First-principles data

formula, space group, functional, calculated band gap [eV]
trigonal RhCrV₄, No. 164, r2SCAN meta-GGA, 0.00
monoclinic WNi₂O₅, No. 12, r2SCAN+U, 2.80
monoclinic W₂InYN₆, No. 15, r2SCAN meta-GGA, 2.46
monoclinic Pt₃Y₂Si, No. 11, r2SCAN meta-GGA, 0.00
triclinic V₂TiS₇, No. 2, HSE06+D3, 0.68
triclinic NbCu₅O₄, No. 1, r2SCAN meta-GGA, 0.00
orthorhombic MnCoYF₇, No. 62, r2SCAN+U, 3.92
rhombohedral WVLaKO₆, No. 148, HSE06 hybrid DFT, 1.37
monoclinic HfAg₂SiO₅, No. 14, r2SCAN meta-GGA, 1.79
trigonal KRb₂I₂, No. 156, rev-vdW-DF2, 0.00
Mg3InN3, Pnma, r2SCAN meta-GGA, 0.93
monoclinic PtRuP₄, No. 4, HSE06 hybrid DFT, 1.04